Calculated properties

Cs3RbAu4 (No. 221) by PET-MAD-S 1.6 (machine-learned potential) → B_0 11 GPa
RbBaAs (No. 194) by PBEsol → wavenumber of the lowest-lying optical phonon at the Brillouin zone centre (negative if imaginary) 46.41 cm-1
B2NP (No. 115) by HSE06 → effective mass of electrons 0.33 m0
BaRaSe2 (No. 123), (1,1) superlattice by GAM → static dielectric constant 16.0
Ni3PdIn4 (No. 229) by r²SCAN → N(E) within ~0.4 eV of E_F 0.443 states/eV per atom, highest Γ-point phonon frequency of the simulation cell 207.9 cm-1, PdIn–NiIn mixing energy (Pm-3m endmembers as reference) 24.77 meV per atom
Ba2ZrTiN4 (No. 99), under biaxial strain of +2.4% in the (001) plane by MACE-MPA-0 (machine-learned potential) → E_strained − E_unstrained 12.51 meV per atom, average in-plane stress (σ_xx + σ_yy)/2 (tensile > 0) 4.654 GPa
BiSbTe2S (No. 10) by revTPSS (remark: doubtful: it includes the strain energy of another functional's geometry) → formation energy -0.25 eV/atom
CsSnSb (No. 160) by vdW-DF2 → formation energy -0.49 eV/atom